Calculated properties

Q: What does HSE06 on r2SCAN geometries give for a Zn atom (bonded to 3 O; to 4 O without the defect; 3.12 Å from the defect) at an O vacancy holding one H (charge +1; as H on metal; the missing O was bonded to 1 In and 3 Zn; nearest metals Zn at 1.9 Å, In at 1.9 Å, Zn at 2.0 Å, Zn at 3.1 Å and Zn at 3.2 Å) in amorphous InGaZnO4 of low density (4.75 g/cm³) (remark: such values missed their lab check; a learned potential made the glass)?
A: The electric quadrupole interaction constant C_Q(⁶⁷Zn) is 47.6 MHz.

Task: estimate the HSE06 on r2SCAN geometries result for a Zn atom (bonded to 4 O; 3.64 Å from the defect) at an O vacancy (charge +2; the missing O was bonded to 2 In and 2 Zn; nearest metals In at 1.6 Å, Zn at 2.8 Å, In at 2.8 Å, Zn at 3.2 Å and Zn at 3.2 Å) in amorphous InZnO_x (In/Zn = 1/3) (remark: such values missed their lab check; a learned potential made the glass; includes a lasting rearrangement of the glass).
Answer: electric quadrupole interaction constant C_Q(⁶⁷Zn) 21.8 MHz

Q: What does r2SCAN with semicore states give for a Zn atom (bonded to 5 O at 1.89 to 2.36 Å) in amorphous multicomponent oxide with In, Ga and Zn cations in a mole ratio of 1:1:4 (defect-free, melt-quenched sample 1) (remark: such values missed their lab check; a learned potential made the glass; the sign means little, as η is near 1)?
A: The electric quadrupole interaction constant C_Q(⁶⁷Zn) is 30.7 MHz.

Task: estimate the r²SCAN result for a Zn atom (bonded to 4 O; 3.35 Å from the defect) at interstitial H (charge +1; as a hydroxyl; nearest metals Zn at 2.5 Å, Zn at 2.6 Å, Ga at 2.7 Å, In at 2.7 Å and In at 2.9 Å) in amorphous In-Ga-Zn oxide (In:Ga:Zn = 2:2:1) (remark: such values missed their lab check; a learned potential made the glass).
Answer: electric quadrupole interaction constant C_Q(⁶⁷Zn) -19.4 MHz and asymmetry parameter η of the electric field gradient tensor 0.69